Compound	Symmetry	Theory	Remark	Result
Mn(CO3)(O2)	P1	r2SCAN+U+rVV10	-	∂Eg/∂p -44.8 meV/GPa; calculated dE_g/d ln V 0.92 eV; slope of ln(magnetic moment) vs. ln(volume) 0.20; K 20.5 GPa
SmVO3	P2_1/c	r2SCAN+U	4f levels left out; 4f moments left out	∂Eg/∂p -3.7 meV/GPa; calculated dE_g/d ln V 0.72 eV; calculated change in the smallest direct energy gap per unit volumetric strain 0.75 eV; slope of ln(magnetic moment) vs. ln(volume) 0.28; K 196 GPa
Ba2CoSbO6	C2/m	r2SCAN+U	-	∂Eg/∂p 13.9 meV/GPa; calculated dE_g/d ln V -1.65 eV; calculated change in the smallest direct energy gap per unit volumetric strain -1.66 eV; slope of ln(magnetic moment) vs. ln(volume) 0.02; K 118 GPa
CsBaTaS4	P2_1/m	r2SCAN+rVV10	-	∂Eg/∂p -23.5 meV/GPa; calculated dE_g/d ln V 0.21 eV; calculated change in the smallest direct energy gap per unit volumetric strain -1.49 eV; K 9.0 GPa
ZrWMoO8 (zirconium tungstomolybdate)	P3m1	r2SCAN+rVV10	-	∂Eg/∂p -35.6 meV/GPa; calculated dE_g/d ln V 0.13 eV; calculated change in the smallest direct energy gap per unit volumetric strain 0.13 eV; K 3.6 GPa
Ti2O2F3	Cc	r2SCAN+U	-	∂Eg/∂p -17.1 meV/GPa; calculated dE_g/d ln V 1.78 eV; calculated change in the smallest direct energy gap per unit volumetric strain 1.92 eV; slope of ln(magnetic moment) vs. ln(volume) 0.07